formula	space group	case	theory	volume [Å3/atom]
CrSnO₂	P6₃/mmc	+1.5% (112̄0) biaxial strain	HISS	13.3